Computed values

ωB97X-D3(BJ) run on the product complex of the gas-phase abstraction IrCl3 + H → IrCl2 + HCl, quartet finished: distance between the Ir and Cl atoms whose bond is broken in the reaction = 2.85 angstrom, MBO(Ir–Cl) for the bond broken during the reaction = 0.21, H-Cl bond distance (bond that forms during the reaction) = 1.29 angstrom, Mayer bond index of the H-Cl bond that the reaction creates = 0.95
ωB97X-D3(BJ) run on the gas-phase ligand exchange IrF6 + SiCl4 → IrClF5 + SiCl3F finished: Ir-Cl distance (new bond, first product) = 2.19 angstrom, Ir–Cl Mayer bond order in the first product (new bond) = 1.17, Hirshfeld partial charge on the Ir atom of the first product = 0.78 e, r_Si–F (new bond in product 2) = 1.58 angstrom, BO_Mayer(Si–F) of the new bond in product 2 = 1.18, Hirshfeld partial charge q(Si) in the second product = 0.42 e
PBE0-D3(BJ) run on gaseous [IrCl(cod)]2, cod: 1,5-cyclooctadiene finished: d(Ir-Cl), centre to ligand = 2.389 angstrom, d_min(Ir-C), central atom to ligand = 2.078 angstrom, maximum centre–ligand Ir–C bond distance = 2.092 angstrom, q_IAO of the central Ir = 0.57 e, atoms-in-molecules (AIM) charge of the central Ir atom = 0.60 e, through-space distance between the two central atoms = 3.549 angstrom
ωB97X-D3(BJ) run on pre-reaction complex of the gas-phase insertion IrCl(CO)₃ + SiH₂ → Ir(SiH₂Cl)(CO)₃, in the singlet electronic state finished: distance between the Ir and Cl atoms whose bond is broken in the reaction = 2.40 angstrom, MBO(Ir–Cl) for the bond broken during the reaction = 0.64, Ir-Si bond distance (bond that forms during the reaction) = 2.23 angstrom, Mayer bond index of the Ir-Si bond that the reaction creates = 1.24, Si-Cl bond distance (bond that forms during the reaction) = 3.10 angstrom, Mayer bond index of the Si-Cl bond that the reaction creates = 0.12
ωB97X-D3(BJ) run on the gas-phase ligand exchange IrCl(CO)3 + Zn(C2H5)2 → Ir(C2H5)(CO)3 + Zn(C2H5)Cl finished: length of the reacting Ir–Cl bond in the first reactant = 2.33 angstrom, Mayer bond order of the reacting Ir-Cl bond in the first reactant = 0.75, Hirshfeld charge of Ir in the first reactant = 0.00 e, bond distance d(Zn–C) (reactant 2, reacting bond) = 1.96 angstrom, Zn-C Mayer BO (reacting bond, reactant 2) = 0.97, Hirshfeld charge at the Zn center of the second reactant = 0.48 e
ωB97X-D3(BJ) run on the gas-phase silylation IrCl3 + Si2H6 → Ir(SiH3)Cl2 + SiH3Cl finished: length of the reacting Ir–Cl bond in the first reactant = 2.18 angstrom, Mayer bond order of the reacting Ir-Cl bond in the first reactant = 1.14, Hirshfeld charge of Ir in the first reactant = 0.28 e, d(Si–Si) of the reacting bond in the second reactant = 2.33 angstrom, Si-Si Mayer bond order (reacting bond, second reactant) = 0.95, Hirshfeld charge of the reacting Si atom in the second reactant = 0.2 e
ωB97X-D3(BJ) run on pre-reaction complex of the gas-phase insertion IrCl₃ + SiH₂ → Ir(SiH₂Cl)Cl₂, spin multiplicity 3 finished: distance between the Ir and Cl atoms whose bond is broken in the reaction = 2.26 angstrom, MBO(Ir–Cl) for the bond broken during the reaction = 0.90, Ir-Si bond distance (bond that forms during the reaction) = 2.15 angstrom, Mayer bond index of the Ir-Si bond that the reaction creates = 1.53, Si-Cl bond distance (bond that forms during the reaction) = 3.15 angstrom, Mayer bond index of the Si-Cl bond that the reaction creates = 0.12
ωB97X-D3(BJ) run on pre-reactive complex for the protonolysis reaction IrCl(CO)₃ + N₂H₄ → Ir(NH₂NH)(CO)₃ + HCl in the gas phase, in the singlet electronic state finished: distance between the Ir and Cl atoms whose bond is broken in the reaction = 2.38 angstrom, MBO(Ir–Cl) for the bond broken during the reaction = 0.66, distance between the H and N atoms whose bond is broken in the reaction = 1.02 angstrom, MBO(H–N) for the bond broken during the reaction = 0.98, Ir-N bond distance (bond that forms during the reaction) = 2.38 angstrom, Mayer bond index of the Ir-N bond that the reaction creates = 0.21